crystal & space group & system & method & result \\
\hline
B19 MoRh & Pmma & +4.5% [100]/[001] shear strain & DFT-LDA & density of states within about 0.2 eV of the Fermi level 0.745 states/eV per atom; mean Fermi velocity 4.927 10⁵ m/s; energy relative to the unstrained cell 12.73 meV/atom; shear stress 6.343 GPa \\
HfZrO4 & Pmn21 & - & DFT (PBEsol) & elastic Debye temperature 521.0 K \\